Computed values

Formula	Space group	Theory	Result
Eu<sub>3</sub>BiV<sub>4</sub>O<sub>16</sub>	C222, #21	r2SCAN meta-GGA	electron density of states mass 14 m_e; effective density of conduction states at 300 K 1.3e+21 per cm³; distance to the next conduction band of its spin 0.00 eV; distance to the conduction bottom of the other spin 2.74 eV; hole mass 4.7 m_e; hole density of states mass 4.8 m_e
C8H6N2O5W	P-1	r²SCAN+rVV10	distance to the next valence band 0.00 eV